First-principles data

With r2SCAN, we obtain for a Si dangling bond (backed by two Si and one O) with added OH near the interface of HfSiO4 on Si(001) (0.7 Å into the Si from interface 1, the upper (001) face of Si against HfSiO4) (remark: one site in one model; shallow levels aren't counted; a lower structure may be missing) a stable charge across the gap of Si of 0.00 e.